DFT results

- CoNi₃Ge₂Si₂ [Pm, no. 6], in the PdNi₃Ge₂Si₂ lattice: PBE density of electronic states g(E) within roughly 0.2 eV on either side of the Fermi level 0.320 states/eV per atom
- MnP-type FeAs, ε_biax = -1.5% in the (100) plane: LAK (remark: doubtful) density of electronic states g(E) within roughly 0.2 eV on either side of the Fermi level 0.063 states/eV per atom
- BaSn₂PAs [P4mm, no. 99], at 6 GPa: WC (remark: doubtful) density of electronic states g(E) within roughly 0.2 eV on either side of the Fermi level 0.395 states/eV per atom
- InBN₂ [P-3m1, no. 164]: LDA density of electronic states g(E) within roughly 0.2 eV on either side of the Fermi level 0.201 states/eV per atom
- Ni₄N [P-43m, no. 215], (001)-plane biaxial strain: +2%, cell clamped out of plane: LDA density of electronic states g(E) within roughly 0.2 eV on either side of the Fermi level 0.892 states/eV per atom, strain energy 11.56 meV per atom, half-trace of the in-plane stress tensor (compression negative) 8.592 GPa
- InGa2PBi2 [I-4m2], -1% uniaxial strain along [100]: LDA density of electronic states g(E) within roughly 0.2 eV on either side of the Fermi level 0.149 states/eV per atom
- Co₂NiSi₆ [I4/mmm, no. 139], uniaxial strain ε = +1% along [100]: PBE density of electronic states g(E) within roughly 0.2 eV on either side of the Fermi level 0.254 states/eV per atom, strain energy 0.926 meV per atom, σ_uniaxial (tensile > 0) 2.077 GPa
- Nb₂SiC [P4/mmm, no. 123]: r2SCAN density of electronic states g(E) within roughly 0.2 eV on either side of the Fermi level 0.498 states/eV per atom, Fermi-surface average of vF 6.077 10⁵ m/s
- ZrWN₂ [R-3m, no. 166]: r2SCAN density of electronic states g(E) within roughly 0.2 eV on either side of the Fermi level 0.444 states/eV per atom, Fermi-surface average of vF 6.227 10⁵ m/s
- BaAl4 [I4/mmm], +1.5% biaxial strain in the (001) plane: r2SCAN density of electronic states g(E) within roughly 0.2 eV on either side of the Fermi level 0.249 states/eV per atom, strain energy 3.401 meV per atom, half-trace of the in-plane stress tensor (compression negative) 1.552 GPa
- Ti₂NbN₃ [P-3m1, no. 164]: PBEsol density of electronic states g(E) within roughly 0.2 eV on either side of the Fermi level 0.438 states/eV per atom
- CdBe₂Ge₂ [P4/nmm, no. 129]: r²SCAN+D3(BJ) (remark: doubtful) density of electronic states g(E) within roughly 0.2 eV on either side of the Fermi level 0.161 states/eV per atom
- DyLaNi₂C₄ [Amm2, no. 38], ε_biax = -1.2% in the (001) plane: PBEsol density of electronic states g(E) within roughly 0.2 eV on either side of the Fermi level 1.032 states/eV per atom, electron spin polarization in an energy window around EF -69.16 %, maximum local spin moment 4.708 μ_B, strain energy 3.159 meV per atom, half-trace of the in-plane stress tensor (compression negative) -3.267 GPa
- WVO₄ [Cmmm, no. 65]: LAK density of electronic states g(E) within roughly 0.2 eV on either side of the Fermi level 0.261 states/eV per atom, electron spin polarization in an energy window around EF 72.68 %, maximum local spin moment 1.802 μ_B
- rock-salt HfN [Fm-3m], at 20 GPa: revPBE density of electronic states g(E) within roughly 0.2 eV on either side of the Fermi level 0.291 states/eV per atom, Fermi-surface average of vF 11.27 10⁵ m/s
- Pb₂ZrTaO₆ [P4/mmm, no. 123], at 12 GPa: r2SCAN density of electronic states g(E) within roughly 0.2 eV on either side of the Fermi level 0.418 states/eV per atom
- InP [P-6m2]: PBEsol density of electronic states g(E) within roughly 0.2 eV on either side of the Fermi level 0.487 states/eV per atom, Fermi-surface average of vF 8.437 10⁵ m/s, energy relative to zinc blende 354.5 meV per atom
- ordered TiSi₀.₅Ge₀.₅ [Pmmm, no. 47], ε_biax = -0.5% in the (001) plane: PBE density of electronic states g(E) within roughly 0.2 eV on either side of the Fermi level 0.590 states/eV per atom
- GeZrSnS6 [P3m1], on the lattice of HfZrSnS6: PBE density of electronic states g(E) within roughly 0.2 eV on either side of the Fermi level 0.554 states/eV per atom
- MgZrOs2C4 [P4mm]: PBE density of electronic states g(E) within roughly 0.2 eV on either side of the Fermi level 0.511 states/eV per atom
- cubic perovskite CaMoO3 [Pm-3m], at 2 GPa: PBEsol (remark: doubtful) density of electronic states g(E) within roughly 0.2 eV on either side of the Fermi level 0.337 states/eV per atom
- LiAg [Cmcm, no. 63]: TPSS density of electronic states g(E) within roughly 0.2 eV on either side of the Fermi level 0.276 states/eV per atom, Fermi-surface average of vF 9.557 10⁵ m/s
- fcc In: r2SCAN density of electronic states g(E) within roughly 0.2 eV on either side of the Fermi level 0.428 states/eV per atom, Fermi-surface average of vF 15.21 10⁵ m/s
- SiGe [I-4m2], on the lattice of SiSn: vdW-DF-cx density of electronic states g(E) within roughly 0.2 eV on either side of the Fermi level 0.455 states/eV per atom